Si(100)-(2×1), with one H on each dimer atom, reaction Si-H* + SiH3(NSi2H6) → Si-SiH3* + disilazane (ligand exchange on a hydrogen-ended surface), 1.18 nm² cell by transition-state theory on HSE06-D3(BJ)//r2SCAN+rVV10 with a ωB97M-V cluster correction (remark: not checked against measurements) => decadic logarithm of the unimolecular rate constant (s⁻¹) for reaction of the adsorbed complex at 300 °C -4.1, decadic logarithm of the unimolecular rate constant (s⁻¹) for reaction of the adsorbed complex at 400 °C -1.7
amorphous SiO2 with 4.1 OH per nm², reaction O-H* + SiH4 → O-SiH3* + H2 (first ligand exchange), 1.45 nm² cell by transition-state theory on r2SCAN+rVV10 (remark: this method missed its lab check on barriers; one patch of a glass that a learned potential made) => log k (base 10, s⁻¹) referenced to the adsorbed state, T = 300 °C -0.9, log k (base 10, s⁻¹) referenced to the adsorbed state, T = 400 °C 0.8
Ge(100)-2×1 with both atoms of every dimer capped by a single H, reaction Ge-H* + Hf(NEtMe)4 → Ge-Hf(NEtMe)3* + HNEtMe (ligand exchange on a hydrogen-ended surface), lateral cell area of 1.28 nm² by transition-state theory on r2SCAN+rVV10 (remark: not checked against measurements; a lower path may exist) => log k (base 10, s⁻¹) referenced to the adsorbed state, T = 100 °C 8.6, log k (base 10, s⁻¹) referenced to the adsorbed state, T = 200 °C 9.4, log k (base 10, s⁻¹) referenced to the adsorbed state, T = 300 °C 9.9, log k (base 10, s⁻¹) referenced to the adsorbed state, T = 400 °C 10.3
Si(001)-(2×1):H with one C atom immediately below the reaction site, which is itself not part of the H coverage, reaction Si2H6(g) → SiH3* + SiH3* (dissociative adsorption) at the two atoms of one dimer (bare Si and bare Si), lateral cell area of 2.36 nm² by transition-state theory on HSE06-D3(BJ)//r2SCAN+rVV10 with a ωB97M-V cluster correction (remark: r2SCAN+rVV10 missed its lab check on barriers; a lower path may exist) => log k (base 10, s⁻¹) referenced to the adsorbed state, T = 800 °C 9.4, log k (base 10, s⁻¹) referenced to the adsorbed state, T = 1000 °C 9.9
stepped Si(001)-(2×1) with rebonded SB steps, H-terminated except at the reaction site, reaction SiH2Cl2(g) → SiH2Cl* + Cl* (dissociative adsorption) at two neighbouring rebonded atoms at a step's foot (bare Ge and bare Ge), lateral cell area of 4.73 nm² by transition-state theory on HSE06-D3(BJ)//r2SCAN+rVV10 (remark: r2SCAN+rVV10 missed its lab check on barriers) => log k (base 10, s⁻¹) referenced to the adsorbed state, T = 800 °C 11.1, log k (base 10, s⁻¹) referenced to the adsorbed state, T = 1000 °C 11.2
bare β-Ga2O3(010), reaction HfCl4 → HfCl3* + Cl* (dissociative adsorption), 1.37 nm² cell by transition-state theory on RPBE//r2SCAN+rVV10 (remark: r2SCAN+rVV10 missed its lab check on barriers) => log k (base 10, s⁻¹) referenced to the adsorbed state, T = 100 °C 10.6, log k (base 10, s⁻¹) referenced to the adsorbed state, T = 200 °C 11.0, log k (base 10, s⁻¹) referenced to the adsorbed state, T = 300 °C 11.2, log k (base 10, s⁻¹) referenced to the adsorbed state, T = 400 °C 11.4
hydroxylated HfO₂ (monoclinic) (1̄11), 2.3 terminal + 2.3 bridging OH/nm^2, reaction O-Hf(NEtMe)3* + O3 → O-Hf(NEtMe)2(NMeCHMe-OOOH)* (oxidant's insertion; following O-H* + Hf(NEtMe)4 → O-Hf(NEtMe)3* + HNEtMe; the grafted Hf is bonded to two O of the surface), lateral cell area of 1.31 nm² by transition-state theory on HSE06-D3(BJ)//r2SCAN+rVV10 (remark: not checked against measurements; a barrierless path may exist; a higher saddle may lie on the way; a lower path may exist; a spin crossing wasn't calculated; one determinant describes ozone poorly) => log10 of the rate constant in s⁻¹ from an intermediate at 100 °C 1.1, log10 of the rate constant in s⁻¹ from an intermediate at 200 °C 3.4, log10 of the rate constant in s⁻¹ from an intermediate at 300 °C 5.0, log10 of the rate constant in s⁻¹ from an intermediate at 400 °C 6.1
NiAl(110), terrace coverage 1.1 Cl/nm², etch step *Al + *Cl → AlCl(g) (the Al is an adatom, and takes Cl from the terrace), A = 0.92 nm² per surface cell by transition-state theory on r2SCAN+rVV10 (remark: not checked against measurements; a higher saddle may lie on the way; the products lie above the transition state) => log10 of the rate constant of the barrier-crossing step at 25 °C, with k in s⁻¹ 10.6, log10 of the rate constant of the barrier-crossing step at 250 °C, with k in s⁻¹ 11.5, log10 of the rate constant of the barrier-crossing step at 600 °C, with k in s⁻¹ 11.9